{"compound": "amorphous In-Ga-Zn-O (In:Ga:Zn = 1:2:1)", "system": "O atom (neighbours Ga at 1.94 Å (which has 5 O), Ga at 1.98 Å (5 O), Zn at 1.99 Å (4 O), Zn at 2.48 Å (4 O); 2.53 Å from the defect) at an O vacancy (charge 0; the missing O was bonded to 1 In and 2 Zn; nearest metals Zn at 1.6 Å, In at 1.6 Å, Zn at 1.9 Å, Ga at 3.4 Å and Ga at 3.6 Å)", "method": "LAK ΔSCF on r²SCAN geometries", "remark": "not checked against measurements; a learned potential made the glass", "core-level O 1s binding-energy shift (relative to its element's mean in the defect-free film) [eV]": -0.30}
{"compound": "ZnO", "space_group": "P63mc", "system": "Na on Zn's site at the threading screw (c-type) dislocation, Burgers vector [0001], line along [0001], lowest core structure found, one defect per 10.4 Å of line", "method": "HSE06 on r²SCAN geometries", "remark": "the same calculation in r2SCAN missed its lab check in Si", "binding energy to the dislocation (positive if they attract, charge -1) [eV]": 1.42}
{"compound": "*NHN → *NH + *N over Pt(111)", "method": "harmonic transition-state theory on rev-vdW-DF2", "remark": "this method missed its lab check on barriers", "log10 of the forward rate constant in s⁻¹ (200 °C)": -5.9, "log10 of the forward rate constant in s⁻¹ (300 °C)": -2.7, "log10 of the forward rate constant in s⁻¹ (400 °C)": -0.3, "log10 of the backward rate constant in s⁻¹ (300 °C, per site at unit coverages)": -8.4}
{"compound": "C", "space_group": "Fd-3m", "system": "B on C's site next to O on C's site, charge -2, spin 1/2, about C1 symmetry, nucleus: C with 4 C at 1.53 to 1.55 Å, 2.33 Å from the atom with the most spin, the higher in isotropic coupling's size of 2 such", "method": "r²SCAN on HSE06 geometries", "remark": "in a test radical the isotropic part was over 25% off the all-electron value", "isotropic ¹³C hyperfine coupling a [MHz]": 49.7, "axial ¹³C hyperfine coupling b (A∥ = a + 2b) [MHz]": 3.91}
{"compound": "zinc-blende InP", "space_group": "#216", "system": "In_P, net spin 0 μB at charge +4 and 1 μB at charge +3", "method": "HSE06 + one-dimensional multiphonon theory", "remark": "one charge is never the lowest (negative U); the carrier changes its orbital on the way; such values missed their lab check badly, and real capture can be far faster", "direct multiphonon capture cross-section at 300 K (hole capture at charge +3) [cm²]": 3.2e-18, "direct multiphonon capture cross-section at 150 K (hole capture at charge +3) [cm²]": 2.7e-19, "direct multiphonon capture cross-section at 450 K (hole capture at charge +3) [cm²]": 8.8e-18, "direct multiphonon capture coefficient at 300 K (hole capture at charge +3) [cm³/s]": 4.6e-11, "activation energy of the capture cross-section near 300 K (hole capture at charge +3) [eV]": 0.07}
{"compound": "amorphous In-Ga-Zn-O (In:Ga:Zn = 2:3:1)", "system": "O atom (neighbours Ga at 1.83 Å (which has 3 O), Ga at 1.88 Å (4 O), In at 2.47 Å (6 O); 3.23 Å from the defect) at an O vacancy (charge +1; the missing O was bonded to 1 In and 2 Ga; nearest metals Ga at 1.8 Å, In at 2.0 Å, Ga at 2.2 Å, Zn at 3.0 Å and In at 3.2 Å)", "method": "HSE06 on r²SCAN geometries", "remark": "a learned potential made the glass; this form is never the stable one in HSE06", "net s spin on the atom (in its PAW sphere) [electrons]": 0.005, "net p spin on the atom (in its PAW sphere) [electrons]": 0.048}
{"compound": "OH-terminated α-cristobalite SiO₂(101) bearing 4.9 single Si–OH groups per square nanometer", "system": "O atom (in C3H9O4Si; bonded to C and Si; accepting an H bond from O) of the adsorbed product of the step O-SiHMe(OEt)* + O3 → O-SiH(OEt)(OOOMe)* (earlier: SiHMe(OEt)2 binds at O-H and loses OEt as EtOH), coverage 0.61 per nm²", "method": "r²SCAN ΔSCF on r²SCAN+rVV10 geometries", "remark": "not checked against measurements; the product may have lower forms", "core-level O 1s binding-energy shift (relative to O bonded to C and Si in gaseous SiHMe(OEt)2) [eV]": 0.53, "initial-state part of the O 1s shift (relative to O bonded to C and Si in gaseous SiHMe(OEt)2) [eV]": 1.27, "final-state (screening) part of the O 1s shift (relative to O bonded to C and Si in gaseous SiHMe(OEt)2) [eV]": -0.74}
{"compound": "an O vacancy near the interface of HfO2/SiO2 on Si(110)", "system": "0.1 Å into the amorphous HfO2 from interface 2, the first interface of SiO2 with HfO2, total charge +1, reaction: H in the O vacancy → the vacancy + H on a nearby anion", "method": "r²SCAN + transition-state theory with a kT/h prefactor", "remark": "one path at one site in one model; an end point may not be fully relaxed; not checked against measurements", "log10 of the zero-point-corrected forward rate per second (at 125 °C)": -30.1, "log10 of the zero-point-corrected forward rate per second (at 400 °C)": -12.3}
{"compound": "m-ZrO₂", "system": "(N_O–Ca_Zr) defect complex, charge +3, at a 3-fold site of O, C1 symmetry, local vibrational mode: the 2nd highest of 3, mainly a stretch of O-N", "method": "HSE06 at r²SCAN's lattice", "remark": "its lab check passed, but had no case like this; the structure may be metastable in r2SCAN", "harmonic wavenumber [cm-1]": 1311}
{"compound": "Ni₃Si", "space_group": "#221", "system": "vacancy-mediated ruthenium diffusion, on Ni's site, paired with a vacancy of Ni", "method": "PBEsol on r²SCAN geometries", "remark": "the same calculation in r2SCAN missed its lab check; an upper bound", "activation energy of diffusion at a fixed vacancy concentration [eV]": 1.12}
{"compound": "gas-phase abstraction Pt(CH3)2(cod) + Br → Pt(CH2)(CH3)(cod) + HBr", "system": "cod: 1,5-cyclooctadiene", "method": "PBE0-D3(BJ)//ωB97X-D3(BJ)", "remark": "the same calculation in ωB97M-V missed its lab check on transition metals' reaction enthalpies", "reaction enthalpy at 298 K [kJ/mol]": 32.8}
{"compound": "WSe₂", "space_group": "#194", "system": "2H polytype, in shear on (0001) along [1-100], other stresses relaxed", "method": "rev-vdW-DF2", "remark": "the same calculation in r2SCAN+rVV10 missed its lab check", "ideal shear strength (first peak of the true stress) [GPa]": 0.50}
{"compound": "Si(001)-2x1 with a chemisorbed H layer", "system": "band of the Ge-B stretch of BH2 bonded to Ge and Si (mixed with the twist of BH2 bonded to Ge and Si; one mode per cell) at the reacting site after the step BH3(g) + H* → BH2* + H2(g) (at a surface Ge atom next to Si), 2.4 nm² cell", "method": "DFT (PBEsol)", "remark": "not checked against measurements; the product may have lower forms; rough, from few k-points", "infrared intensity (per cell, summed over both in-plane directions) [km/mol]": 290}
{"compound": "amorphous HfO₂ with a surface OH density of 6.7 nm⁻²", "system": "C atom (in C9H21O3Ti; bonded to H, O and 2 C; one of 3 alike) of the adsorbed product of the step O-H* + Ti(OiPr)4 → O-Ti(OiPr)3* + iPrOH, coverage 0.84 per nm²", "method": "r²SCAN on r²SCAN+rVV10 geometries", "remark": "one small patch, and a learned potential made the glass; the product may have lower forms", "Bader charge of C (ground state) [e]": 0.56, "Bader charge of C (with the core hole, counting its charge) [e]": -0.54, "adsorbate's gain of Bader electrons with the core hole (which overstates the charge transfer)": 0.14, "range of the initial-state C 1s shifts over the like atoms (highest less lowest) [eV]": 0.12}
{"compound": "HfC", "space_group": "#225", "system": "vacancy-mediated antimony diffusion, on C's site, paired with a vacancy of C", "method": "RPBE on r²SCAN geometries", "remark": "not checked against measurements; activation energies built on it missed their lab check", "migration barrier (in all three dimensions) [eV]": 3.61, "top of the highest hop in which the guest moves (above the lowest guest-vacancy pair) [eV]": 3.19}
{"compound": "uncoated TiC(100) substrate", "system": "ordered monolayer of the carboxylic acid C7H6O2 (R-COOH → RCOO* + ½ H2, R = phenyl), 4.29 molecules per nm², 2 per cell", "method": "optB88-vdW on rev-vdW-DF2 geometries", "remark": "this kind of calculation missed its lab check; such changes were mostly too negative; noisy by about 0.05 eV", "change in work function on coating [eV]": -0.76}
{"compound": "wurtzite GaN", "system": "(Fᵢ–Be_Ga) defect complex, in its lowest form at each charge", "method": "hybrid DFT (HSE06)", "remark": "the pair may not be bound; not checked against measurements", "change in formation energy at a hydrostatic volume change of -1.5% (charge -2, Fermi level at the valence band top) [meV]": 108, "change in formation energy at a hydrostatic volume change of +1.5% (charge -2, Fermi level at the valence band top) [meV]": -112, "change in formation energy at -2% biaxial strain in the (001) plane (charge -2, Fermi level at the valence band top) [meV]": -212, "change in formation energy at +2% biaxial strain in the (001) plane (charge -2, Fermi level at the valence band top) [meV]": -157, "change in formation energy at -1% strain under uniaxial stress along [100] in the most favourable orientation (charge -2, Fermi level at the valence band top) [meV]": -112, "change in formation energy at +1% strain under uniaxial stress along [100] in the most favourable orientation (charge -2, Fermi level at the valence band top) [meV]": -63}
{"compound": "Ir(100) slab, initially bare, with S surface coverage of 13.6 atoms per square nanometre", "system": "reaction H2S(g) → S(surface) + H2(g), 1.18 nm² cell", "method": "RPBE//r²SCAN+rVV10", "remark": "r2SCAN+rVV10 missed its lab check; a rebuilt layer, which a real surface needn't reach", "mean reaction energy (from zero up to this coverage) [eV]": -0.59}
{"compound": "one Pb atom on free-standing single-layer h-BN from which one hexagonal ring of six atoms is removed", "method": "rev-vdW-DF2 on r²SCAN+rVV10 geometries", "remark": "not checked against measurements; leaving the opening costs more", "barrier to pass through the sheet from where it lands [eV]": 0.06}
{"compound": "amorphous In-Ga oxide (In:Ga = 1:2)", "system": "O atom (bonded to 3 Ga; 3.19 Å from the defect) at interstitial H (charge +1; as a hydroxyl; nearest metals Ga at 2.2 Å, Ga at 2.4 Å, Ga at 2.5 Å, In at 2.9 Å and Ga at 3.3 Å)", "method": "HSE06 on r²SCAN geometries", "remark": "such values missed their lab check; a learned potential made the glass", "quadrupole coupling C_Q of ¹⁷O [MHz]": 4.29}
{"compound": "amorphous InZnO_x (In/Zn = 1/3)", "system": "Zn atom (with a share of the trapped electrons; neighbours O at 1.88, 1.97 and 2.13 Å; nearest metal In at 2.50 Å; 1.91 Å from the defect) at an O vacancy with one H 3.4 Å away (charge -1; as H on metal; the missing O was bonded to 4 Zn; the metals nearest to the vacant site are In at 1.8 Å, Zn at 1.9 Å, Zn at 1.9 Å, Zn at 2.7 Å and Zn at 3.1 Å)", "method": "HSE06 ΔSCF on r²SCAN geometries", "remark": "not checked against measurements; a learned potential made the glass; it may ionize in a larger cell; metals trap two of the electrons, and in HSE06 such forms are almost never as stable as charge +1; without the cell's charged background, about 0.2 eV higher per unit of positive charge", "core-level Zn 2p binding-energy shift (relative to its element's mean in the defect-free film) [eV]": 0.06}
{"compound": "one Ta adatom on the Mo(110) surface biaxially compressed by 3%", "method": "RPBE", "remark": "not checked against measurements", "hopping diffusion barrier in the easiest direction [eV]": 0.482}
{"compound": "heavily doped InP (F-43m) with 3.12% substitution of In by Ti ([Ti] = 6.1×10²⁰ cm⁻³)", "system": "periodic array of neutral dopants, at the undoped r2SCAN+rVV10 lattice, site symmetry -42m, no spin-orbit coupling", "method": "LAK on r²SCAN geometries", "remark": "not checked against measurements; another form is close in energy, and other methods may prefer it; other states lie between the host-like edges", "computed gap between the doped cell's filled and empty bands (at the sampled k-points) [eV]": 0.639}
{"compound": "the aqueous cleavage of the Si-Si bond of SiF3-SiF3 (a cluster model of silicon) by HF", "system": "3 further explicit waters, etchant at 1 mol/L, associative path", "method": "PBE0-D3(BJ)/SMD//B3LYP-D4", "remark": "this method missed its lab check; rough, as its top isn't a saddle", "Gibbs energy barrier at 25 °C (largest rise from the reactants or any minimum reached first) [kJ/mol]": 74.0, "log10 of the Eyring rate per bond in s⁻¹ (25 °C, 1 mol/L of etchant)": -0.2}
{"compound": "O in-diffusion at Si/Ti-terminated TiSi(210)", "system": "axes b < c < a, the most weakly bound atom of an adsorbed layer of 5.1 O atoms/nm² (5 per cell), with the others left on the surface, from its most stable site on the surface to that up to 2.15 Å deep", "method": "RPBE + harmonic transition-state theory on rescaled rev-vdW-DF2 geometries and vibrations", "remark": "not checked against measurements; the saddle leads to a state with a displaced host atom", "log10 of the rate constant in s⁻¹ (200 °C)": -7.5, "log10 of the rate constant in s⁻¹ (300 °C)": -3.9, "log10 of the rate constant in s⁻¹ (400 °C)": -1.4}
{"compound": "rutile (TiO₂)", "system": "Re_Ti, net spin 0 μB at charge +3 and 1 μB at charge +2", "method": "DD-r²SCAN", "remark": "depends on the cell's size; such values missed their lab check", "relaxation energy (charge +3, from the geometry of charge +2) [eV]": 0.99, "Huang Rhys factor (charge +3, from the geometry of charge +2)": 24, "effective phonon energy (charge +3, along the +3/+2 configuration coordinate) [meV]": 35, "relaxation energy (charge +2, from the geometry of charge +3) [eV]": 0.96, "Huang Rhys factor (charge +2, from the geometry of charge +3)": 25, "effective phonon energy (charge +2, along the +3/+2 configuration coordinate) [meV]": 32}
{"compound": "SiCl₃OCH₃ on Si-terminated ZrSi₂(021) (cell axes c < a < b)", "method": "optB88-vdW//rev-vdW-DF2", "remark": "the same calculation in rev-vdW-DF2 missed its lab check on binding energies; an adsorbed state has a lower form, perhaps behind a barrier", "harmonic free energy of adsorption at 10 Pa (200 °C) [eV]": 0.71, "harmonic free energy of adsorption at 10 Pa (300 °C) [eV]": 0.97, "harmonic free energy of adsorption at 10 Pa (400 °C) [eV]": 1.22}
{"compound": "F diffusion in Ru (bulk)", "method": "RPBE", "remark": "the same calculation in r2SCAN missed its lab check", "activation energy including any defect formation [eV]": 1.95}
{"compound": "amorphous InZnO_x (In/Zn = 2/1)", "system": "O atom (bonded to 2 In and 1 Zn; 2.77 Å from the defect) at interstitial H (charge -1; as H on metal; nearest metals Zn at 2.0 Å, In at 2.0 Å, Zn at 2.0 Å, Zn at 2.3 Å and Zn at 3.1 Å)", "method": "LAK on r²SCAN geometries", "remark": "such values missed their lab check; a learned potential made the glass; it may ionize in a larger cell; usually not the lowest form at this charge", "quadrupole coupling C_Q of ¹⁷O [MHz]": 4.08}
{"compound": "W", "space_group": "#229", "system": "Ca_W", "method": "PBEsol on r²SCAN geometries", "remark": "not checked against measurements", "solution energy (against bulk Ca) [eV]": 3.09}
{"compound": "alpha-Al₂O₃", "space_group": "#167", "system": "(V_Al–Zn_Al) defect complex, charge -2, spin 1, about C1 symmetry, nucleus: O with 3 Al at 1.82 to 2.01 Å and 1 Zn at 2.15 Å, 4.92 Å from the atom with the most spin", "method": "hybrid DFT (HSE06)", "isotropic ¹⁷O hyperfine coupling a [MHz]": -16.0, "axial ¹⁷O hyperfine coupling b (A∥ = a + 2b) [MHz]": -10.2, "quadrupole coupling eQVzz/h of ¹⁷O [MHz]": 2.53, "field-gradient asymmetry η": 0.63, "net spin on the atom (in its Voronoi cell) [electrons]": 0.116, "net s spin on the atom (in its PAW sphere) [electrons]": 0.005}
{"compound": "gaseous SiHFBrI", "system": "name: bromofluoroiodosilane", "method": "G0W0@ωB97X-D3(BJ)//ωB97X-D3(BJ)", "remark": "not checked against measurements", "binding energy of occupied level 10 (counted from the highest, with levels of like energy grouped) [eV]": 21.9, "binding energy of occupied level 11 (counted from the highest, with levels of like energy grouped) [eV]": 24.9, "binding energy of occupied level 12 (counted from the highest, with levels of like energy grouped) [eV]": 37.8}